Computed values

Formula  Symmetry  Case  Functional  Result
LaOs4As12  Im-3  neutral As vacancy, 34-atom cell  optB88-vdW  mean density of states in a window of roughly ±0.4 eV centred on E_F 0.222 states/eV per atom
SiGe  P3m1, #156  -  HSE03  calculated E_g^dir 1.456 eV
Mg3HgZn2O6  P1  -  HSE06@PBE  calculated electronic band gap 2.2 eV
Ag4Li4S3O  Imm2, #44  -  SevenNet-0 (machine-learned potential)  formation energy from the elements -0.7 eV/atom